[r2SCAN] Sc2VAlO6 [R3], N substituting for O (site 2 of 2), 16.7% N: net μ_spin per cell = 1 μ_B, maximum local spin moment = 0.816 μ_B
[MACE-MPA-0 (machine-learned potential)] BaEuCu2Ga4 [Amm2]: volume = 22 Å³/atom
[PBEsol] MnFePtNi [Imm2], neutral point defect Ni_Mn, vs. pure elements, 32 atoms/cell: E_f = 0.2 eV
[r2SCAN] Rh5Cu [P4/mmm]: unit-cell parameter a = 2.690 Å, c-axis lattice parameter = 11.12 Å, theoretical density = 11.93 g/cm³, mean NN distance = 2.642 Å, minimum nearest-neighbour distance = 2.616 Å